1. a-InGaZnO (In:Ga:Zn = 3:1:2), Zn atom (bonded to 4 O; 2.42 Å from the defect) at interstitial H (charge -1; as a hydroxyl; nearest metals Zn at 2.4 Å, Zn at 2.4 Å, Zn at 2.5 Å, In at 2.8 Å and In at 2.9 Å): DFT (r2SCAN) (remark: not checked against measurements; a learned potential made the glass; metals trap two of the electrons, and in HSE06 such forms are almost never as stable as charge +1; without the cell's charged background, about 0.2 eV higher per unit of positive charge; with the core hole its sign may differ) Zn 1s binding energy shift in the initial-state approximation, relative to the Zn mean in the pristine film -0.24 eV, initial-state Zn 1s core-level binding energy shift relative to the same atom in the defect-free structure -0.15 eV
2. one Cr adatom on free-standing monolayer 1H-MoS$_2$ with a 21.8° pentagon-heptagon tilt boundary containing S-S bonds: rev-vdW-DF2 on r2SCAN+rVV10 geometries (remark: not checked against measurements; a trap on the path costs more to leave; assumes that the spin changes freely; leaving the opening costs more) through-plane migration barrier across the sheet from the landing site 0.15 eV
3. gas-phase reaction Mo(CO)5(NCMe) → Mo(CO)4(NCMe) + CO, NCMe: acetonitrile: PBE0-D3(BJ) (remark: this method missed its lab check) bond dissociation enthalpy (BDE) at 298 K 159.7 kJ mol⁻¹, ΔS(298 K, 1 bar) for the reaction 169 J/(mol K)
4. cubic niobium (space group Im$\bar{3}$m), pure shear stress on the (123) plane in the [11$\bar{1}$] direction: DFT (r2SCAN) (remark: the structure may change to another form before the highest stress) true stress in shear at 17.5% strain 6.62 GPa, true stress in shear at 21% strain 8.09 GPa, true stress in shear at 24.5% strain 9.01 GPa, true stress in shear at 26.2% strain 8.96 GPa
5. gas-phase dissociation GaH3(NCMe)⁻ → GaH2(NCMe) + H⁻, NCMe: acetonitrile: ωB97M-V//ωB97X-D3(BJ) (remark: not checked against measurements) dissociation energy D_0 2.92 eV
6. aqueous reaction of the HF$_2$⁻ ion with SiF$_3$-OB(OH)$_2$ (a model cluster for borosilicate glass) that breaks the Si–O bond, associative attack at 1 molar etchant, with 3 more water molecules included explicitly: r2SCAN-D4/SMD//B3LYP-D4 (remark: this method missed its lab check) Gibbs energy ΔG of the fourth TS (silicon–oxygen bond cleavage and hydrogen transfer) relative to the separate reactants at 25 °C -22.3 kJ mol⁻¹, relative free energy of the product complex (PC) at 25 °C, with the sum of the isolated reactants set to zero -67.2 kJ mol⁻¹
7. monoclinic ZrO$_2$($\bar{1}$11), hydroxylated (4.5 bridging OH per nm²), reaction Zr(NMe2)4 → Zr(NMe2)3* + NMe2* (with further changes of bonds; Zr(NMe2)4 = tetrakis(dimethylamido)zirconium), 1.33 nm² supercell: r2SCAN+rVV10 Zr–O separation at the saddle point for the bond that forms 2.12 Å, N–Zr separation at the saddle point for the bond that forms 2.81 Å, Zr–N separation at the saddle point for the bond that breaks 2.90 Å, lower bound on the imaginary frequency along the reaction coordinate at the transition state 123 1/cm
8. regular O site near the interface between amorphous In$_2$O$_3$ and amorphous HfO$_2$ on top of it, 0.6 Å into the amorphous In2O3 from interface 1, total charge +1, reaction: O-H → H on another O, sought towards the channel's middle: hybrid DFT (HSE06) (remark: one path at one site in one model; not checked against measurements) energy barrier from the initial state to the transition state 0.52 eV, reverse reaction barrier 0.55 eV, reaction energy (negative = exothermic) -0.04 eV
9. bixbyite indium oxide (space group Ia$\bar{3}$), P dopant on an In site, charge +2, C2 symmetry, local vibrational mode: the 2nd highest of 4: HSE06 at r2SCAN's lattice (remark: its lab check passed, but had no case like this) ω$_{harm}$ 916 1/cm
10. organosilicate glass (SiCOH) with CH3/Si = 2/3 (Si$_{27}$C$_{18}$O$_{45}$H$_{54}$ model), one He atom, energetically preferred site in one glass model, centered 3 Å from the nearest atom of the unperturbed network, closest approach He–H at 3.01 Å, guest at rest: r2SCAN+rVV10 (remark: the glass is a bond-switching model) He Bader charge -0.01 e, greatest distance moved by any atom of the glass 0.02 Å, glass strain energy 0.00 eV
11. the 180° domain wall on (31-40) in wurtzite BN, an IDB* with a kink every 3½ cells, whose step moves those kinks, at +4% biaxial strain across the polar axis: LDA on r2SCAN+rVV10 geometries (remark: not checked against measurements) domain wall formation energy (DWE) 795 mJ/m², Peierls barrier of the domain wall per unit area 442.0 mJ/m²
12. tetragonal (P42/nmc) ZrO2 with Zn on 3.12% of the cation sites and compensating vacancies on 1.56% of the O sites, stress-free, one quasi-random Zr31ZnO63 cell: HSE06 on r2SCAN+rVV10 geometries (remark: not checked against measurements) top of the occupied states relative to that of the polar Pca2_1 phase, anion-aligned -0.19 eV, conduction-band offset relative to the polar Pca21 phase (anion-aligned) 0.33 eV
13. amorphous SiO$_2$ film surface with an areal OH density of 4.1/nm², reaction O-[C3H9Si]* + HfI4 → O-HfI3* + [C3H9Si]I at a full inhibitor layer of (dimethylamino)trimethylsilane (bound by SiMe3(NMe2) + H* → SiC3H9* + C2H7N; 2.8 per nm²), less one molecule per cell,, 1.45 nm² supercell: r2SCAN+rVV10 (remark: not checked against measurements; an unconfirmed saddle; one patch of a glass that a learned potential made; the slab has a lower form) apparent activation energy relative to the separated reactants 1.56 eV, activation barrier from the adsorbed state 2.26 eV
14. Si$_{0.5}$Ge$_{0.5}$(100)-(2×1), one H per dimer atom, with 4.9 HCl nm⁻² adsorbed, reaction HCl(g) → HCl(surface, split or whole), 1.23 nm² surface cell: RPA@PBEsol//r2SCAN+rVV10 (remark: r2SCAN+rVV10 missed its lab check on metals; a rebuilt layer, which a real surface needn't reach; one random arrangement of the alloy) mean reaction energy between zero coverage and this coverage -0.68 eV
15. CH$_3$C(CH)OH* → CH$_2$C(CH)OH* + H* on Ru(10$\bar{1}$5): r2SCAN+rVV10//rev-vdW-DF2 (remark: not checked against measurements) reaction energy with each species adsorbed separately -0.37 eV
16. Si–N bond cleavage in Si(NHSiH$_3$)(OSiH$_3$)(OH)-NHSiH$_3$ (silicon oxynitride cluster model) via acid hydrolysis with H$_3$O⁺ in water, associative attack at 1 molar etchant, with 3 more water molecules included explicitly: ωB97M-V/SMD//B3LYP-D4 (remark: this method missed its lab check; in ωB97M-V/SMD it lies below a neighboring minimum, so is no barrier from that side) TS2 free energy referenced to the free reactants (H-transfer step, T = 25 °C) 40.4 kJ mol⁻¹, G(TS3, H transfer) − G(isolated reactants) at 25 °C 50.4 kJ mol⁻¹
17. InGaZnO$_4$ (amorphous, quench rate = 3 K/ps), O atom (bonded to 1 In and 3 Zn; 3.92 Å from the defect) at an O vacancy (charge +2; the missing O was bonded to 3 In and 1 Zn; nearest metals In at 2.2 Å, In at 2.3 Å, In at 2.6 Å, Zn at 2.7 Å and Ga at 3.1 Å): HSE06 on r2SCAN geometries (remark: such values missed their lab check; a learned potential made the glass) electric quadrupole coupling constant C_Q of the O-17 nucleus -2.14 MHz
18. the gas-phase ion-pair formation e⁻ + Al(O2CH) → Al⁺ + O2CH⁻ + e⁻: r2SCAN-D4//ωB97X-D3(BJ) (remark: not checked against measurements) thermodynamic energy threshold E$_{thr}$ at 0 K 7.99 eV
19. layered hexagonal phase of Al$_{0.75}$Sc$_{0.25}$N with a lanthanum cation fraction of 8.33%, constrained to stay flat, Al$_{32}$Sc$_{12}$La$_4$N$_{48}$ SQS supercell, one configuration, coherent with wurtzite (0001) at +2% biaxial strain: DFT (LDA) (remark: not checked against measurements) ΔE vs. wurtzite film 184.2 meV per formula unit
20. gas-phase ion-pair formation e⁻ + triaz → CH3CHNNNCH(CH3)2⁺ + CH3⁻ + e⁻, parent molecule: the neutral radical of the 1,3-diisopropyltriazenido ligand: r2SCAN-D4//ωB97X-D3(BJ) (remark: not checked against measurements) thermodynamic energy threshold E$_{thr}$ at 0 K 9.15 eV
21. O vacancy decorated with 2 H near the interface of amorphous SiO$_2$ on amorphous InGaZnO$_4$ (model no. 2), depth in a-SiO$_2$ = 0.5 Å, relative to interface 2: DFT (r2SCAN) (remark: one site in one model; includes a wider rearrangement of the stack; not checked against measurements) binding energy of 2 H relative to free atoms (positive = bound), in charge state +2 before and after 6.66 eV, E$_b$ relative to 2 free H atoms (positive if bound), E$_F$ at the CBM of a-InGaZnO$_4$ 6.66 eV
22. cubic copper (space group Fm$\bar{3}$m), atomic F adsorbate on the (111)-oriented surface, unreconstructed stepped (332) surface with 11.7 Å wide terraces separated by close-packed, {111}-microfaceted B steps, one F every 7.6 Å along the step direction: DFT (PBEsol) (remark: not checked against measurements) energetic preference for the best step site over the best terrace site (positive for accumulation at steps) 0.32 eV, ΔE$_{step}$ per unit step length (F, terrace → step) -42 meV/Å, log10 of the step-to-terrace site occupancy ratio (most stable site of each, dilute Boltzmann estimate at 25 °C) 5.4, log10 of the step-to-terrace site occupancy ratio (most stable site of each, dilute Boltzmann estimate at 200 °C) 3.4, log10 of the step-to-terrace site occupancy ratio (most stable site of each, dilute Boltzmann estimate at 400 °C) 2.4
23. single gas-phase pair of neutral Li and Pt atoms, lowest-energy state found, with respect to the isolated atoms: scalar-relativistic ωB97M-V (remark: not checked against measurements; lacks spin-orbit coupling, which matters here) two-body interaction energy at 0.7 Å separation 124.0 eV, two-body interaction energy at 0.8 Å separation 74.28 eV, two-body interaction energy at 0.9 Å separation 44.82 eV, two-body interaction energy at 1 Å separation 27.07 eV, two-body interaction energy at 1.1 Å separation 16.31 eV, two-body interaction energy at 1.2 Å separation 9.727 eV
24. gaseous Sn(vinyl)3, name: trivinyltin: binary-encounter-Bethe (BEB) theory on Hartree-Fock orbitals with an ωB97M-V threshold (remark: not checked against measurements) σ$_{ion}$ (total, electron impact, 50 eV) 18.2 Å², σ$_{ion}$ (total, electron impact, 70 eV) 18.8 Å², σ$_{ion}$ (total, electron impact, 100 eV) 17.9 Å², σ$_{ion}$ (total, electron impact, 200 eV) 13.7 Å², σ$_{ion}$ (total, electron impact, 500 eV) 7.86 Å², σ$_{ion}$ (total, electron impact, 1000 eV) 4.72 Å²